DFT results

With r²SCAN ΔSCF on r²SCAN+rVV10 geometries, we obtain for a surface Zn atom (bonded to 3 O, and to O of the adsorbate; 1.5 Å below the adsorbate-free surface's top heavy atom) beside intact adsorbed CO2 on bare non-crystalline InGaZnO$_4$ (adsorbed at a surface density of 0.86 × 10¹⁴ per cm²) (remark: its lab check passed, but had no case like this; one small patch, and a learned potential made the glass; a bond of the surface opens) a core-level Zn 2p3/2 binding-energy shift (relative to the substrate's own line) of 0.32 eV, an initial-state part of the Zn 2p3/2 shift (relative to the substrate's own line) of 0.00 eV and a final-state (screening) part of the Zn 2p3/2 shift (relative to the substrate's own line) of 0.32 eV.
With PBEsol ΔSCF on r²SCAN+rVV10 geometries, we obtain for a surface Zn atom (bonded to 3 O, and to N of the adsorbate; 1.1 Å below the adsorbate-free surface's top heavy atom) beside the adsorbed product of the step O-H* + Hf(NMe2)4 → O-Hf(NMe2)3* + HNMe2 on hydroxylated w-ZnO(0001) with a bridging OH coverage of 5.6 nm⁻² (adsorbed at a surface density of 0.92 × 10¹⁴ per cm²) (remark: its lab check passed, but had no case like this; the slab has an unscreened polarization field; the slab's own field lowers the top's lines by roughly 0.2 eV against the substrate's; the product may have lower forms) a core-level Zn 2p3/2 binding-energy shift (relative to the substrate's own line) of 0.11 eV.